DFT results

According to r2SCAN, NiPd3InBi in P3m1 has an average volume per atom of 17.0 Å³/atom.